Simulation summary

Calculations on a kink in the A-type step on the (111) surface of rhodium metal (Rh) in Fm3̄m, #225 (from the unreconstructed (659) vicinal surface, kink spacing 9.3 Å, terrace width 8.8 Å) with LDA on rescaled PBEsol geometries (remark: the same calculation in r2SCAN+rVV10 missed its lab check; not converged with the slab's thickness or the k-mesh) yield a kink formation energy of 240 meV, a mean distance between thermal kinks (estimated at 25 °C for independent kinks) of 1500 nm, a mean distance between thermal kinks (estimated at 200 °C for independent kinks) of 49 nm and a mean distance between thermal kinks (estimated at 400 °C for independent kinks) of 8.7 nm.

With r²SCAN, we obtain for a Ge•(Si₂Ge) dangling bond near the relaxed Si₀.₅Ge₀.₅(001)/SiO₂ boundary (0.9 Å into the Si0.5Ge0.5 from interface 1, total charge 0, reaction: Ge-H → H in one of that atom's back bonds) (remark: one path at one site in one model; the same calculation in HSE06 missed its lab check) a forward barrier of 1.56 eV.

With binary-encounter-Bethe (BEB) theory on G0W0 levels//ωB97X-D3(BJ), we obtain for gaseous RuO3F (name: fluorotrioxoruthenium) (remark: not checked against measurements) an electron-impact ionization rate coefficient (Maxwellian electrons, kT = 2 eV) of 7e-17 m³/s, an electron-impact ionization rate coefficient (Maxwellian electrons, kT = 3 eV) of 8.4e-16 m³/s, an electron-impact ionization rate coefficient (Maxwellian electrons, kT = 5 eV) of 7.5e-15 m³/s and an electron-impact ionization rate coefficient (Maxwellian electrons, kT = 10 eV) of 5e-14 m³/s.

With RPBE//rev-vdW-DF2, we obtain for CH2CCH adsorbed on Al-terminated NiAl(100) (remark: the same calculation in rev-vdW-DF2 missed its lab check) a formation energy (against CH4(g) and H2(g)) of 3.13 eV.

Calculations on a C atom (in C9H17N2Zr; bonded to 3 H and N; C-N 1.45 Å; one of 2 alike) of the adsorbed product of the step O-H* + ZrCp(NMe2)3 → O-Zr(C5H5)(NMe2)2* + HNMe2 on hydroxylated monoclinic ZrO₂ (001) facet with 7.5 μ-OH groups per nm² (coverage = 0.93/nm2) with r2SCAN ΔSCF on r2SCAN+rVV10 geometries (remark: its lab check passed, but had no case like this; the product may have lower forms) yield a core-level C 1s binding energy (from the vacuum level of the adsorbate-free surface, calibrated to one measured line) of 289.78 eV.

With binary-encounter-Bethe (BEB) theory on G0W0 levels//ωB97X-D3(BJ), we obtain for gaseous ZnMePh (name: methyl(phenyl)zinc) (remark: not checked against measurements) an electron energy at the peak of the ionization cross section of 74 eV.

With r2SCAN+rVV10, we obtain for polar o-ZrO₂ co-doped with cation-site La (6.25%) and anion-site Cl (3.12%) (zero pressure, one Zr₃₀La₂O₆₂Cl₂ SQS) (remark: not checked against measurements) a Hill bulk modulus of 185 GPa and a Hill shear modulus of 97 GPa.

Calculations on the reaction Sr(HCOO)2* → Sr vacancy + Sr(HCOO)2(g) at a top Sr atom (originally bonded to 7 F) on SrF2(111) (1.29 nm² cell) with r2SCAN+rVV10 (remark: not checked against measurements) yield a desorption energy of the etch product of 5.66 eV.

Calculations on gaseous GeCl(NMe2)2 (name: chlorobis(dimethylamido)germanium) with binary-encounter-Bethe (BEB) theory on G0W0 levels//ωB97X-D3(BJ) (remark: not checked against measurements) yield an electron-impact ionization rate coefficient (Maxwellian electrons, kT = 2 eV) of 8.6e-16 m³/s, an electron-impact ionization rate coefficient (Maxwellian electrons, kT = 3 eV) of 6e-15 m³/s, an electron-impact ionization rate coefficient (Maxwellian electrons, kT = 5 eV) of 3.6e-14 m³/s and an electron-impact ionization rate coefficient (Maxwellian electrons, kT = 10 eV) of 1.8e-13 m³/s.

With r²SCAN, we obtain for an O atom (bonded to 1 Ga and 2 Zn; 3.58 Å from the defect) at interstitial H (charge +1; as a hydroxyl; nearest metals Ga at 2.4 Å, Zn at 2.5 Å, Ga at 2.6 Å, Ga at 3.0 Å and Ga at 3.1 Å) in amorphous Ga-Zn oxide (Ga:Zn = 2:1) (remark: not checked against measurements; a learned potential made the glass; without the cell's charged background, about 0.2 eV higher per unit of positive charge; with the core hole its sign may differ) an initial-state O 1s binding-energy shift (relative to its element's mean in the defect-free film) of -0.33 eV and an initial-state O 1s binding-energy shift (relative to the same atom without the defect) of -0.10 eV.

With r2SCAN+rVV10 + harmonic transition-state theory on rescaled r2SCAN geometries and vibrations, we obtain for Cᵢ migration in Ta₄N₅ in I4/m, #87 (kick-out path with C replacing lattice N, fastest axis [001]) (remark: not checked against measurements; most of the impurity would be trapped at vacancies, so a measured diffusivity would be lower) a log10 of the diffusivity in m²/s (100 °C) of -47.3, a log10 of the diffusivity in m²/s (400 °C) of -28.7, a log10 of the diffusivity in m²/s (800 °C) of -20.0, an activation energy of diffusion (Arrhenius slope at 400 °C) of 3.10 eV and a log10 of the diffusion prefactor D0 in m²/s (400 °C) of -5.5.

With GGA-PBEsol, we obtain for wurtzite GaN with Lu on 33.3% of the cation sites ((0001) film at 0% biaxial strain, one quasi-random Ga32Lu16N48 cell, uniform polarization reversal through the layered hexagonal structure) (remark: not checked against measurements) a switching barrier of 323.5 meV per formula unit, an energy of the reversed state relative to the start, with the dopants left in place of 1.4 meV per formula unit and a spontaneous polarization (half the charge switched along c) of 111.7 μC/cm².

Calculations on an ordered monolayer of the amine C8H19N (R-NH2 → RNH2*, R = octyl) on bare WC(0001), ending in W (grafting density 4.55 molecules/nm², 1 per simulation cell) with r2SCAN+rVV10 on rev-vdW-DF2 geometries (remark: not checked against measurements) yield a reaction energy per molecule (from the uncoated surface and the gas, negative if favourable) of -1.77 eV and a work function of the uncoated surface of 5.15 eV.

Calculations on a bilayer of GaSe-type GaInS2 (S-Ga-In-S from the bottom) on ZrS2 sliding from AbC AccA to AbC BaaB stacking (site order bottom to top, uppercase = anion, coherently strained layers) with LDA (remark: not checked against measurements) yield a lattice constant of 3.634 Å, a change in the electrostatic potential step (vacuum above minus below) of -75.4 mV, a switchable 2D polarization (half the magnitude of the change in the vertical dipole per area) of 0.334 pC/m, a sliding barrier (out of AbC AccA stacking) of 23.66 meV per unit cell, a sliding barrier per area (out of AbC AccA stacking) of 2.069 meV/Å² and a sliding barrier (out of AbC BaaB stacking) of 5.37 meV per unit cell.

With r²SCAN, we obtain for an O atom (neighbours Ga at 1.87 Å (which has 4 O), Zn at 1.95 Å (4 O), Zn at 2.24 Å (5 O), In at 2.26 Å (6 O); 2.58 Å from the defect) at an O vacancy (charge +2; the missing O was bonded to 1 In, 1 Ga and 2 Zn; nearest metals Zn at 2.2 Å, Zn at 2.4 Å, Ga at 2.5 Å, In at 2.6 Å and Ga at 3.5 Å) in InGaZnO₄ (amorphous) (remark: not checked against measurements; a learned potential made the glass; without the cell's charged background, about 0.2 eV higher per unit of positive charge; with the core hole its sign may differ) an initial-state O 1s binding-energy shift (relative to its element's mean in the defect-free film) of 0.54 eV and an initial-state O 1s binding-energy shift (relative to the same atom without the defect) of 0.40 eV.

With HSE, we obtain for a substitutional Pd dopant in germanium (Ge) (global-minimum configuration found for each charge state) (remark: a charge isn't stable at this strain) a change in formation energy at -2% biaxial strain in the (001) plane in the most favourable orientation (charge +1, Fermi level at the valence band top) of -94 meV, a change in formation energy at +2% biaxial strain in the (001) plane in the most favourable orientation (charge +1, Fermi level at the valence band top) of 87 meV and a change in formation energy at -1% strain under uniaxial stress along [110] in the most favourable orientation (charge +1, Fermi level at the valence band top) of 35 meV.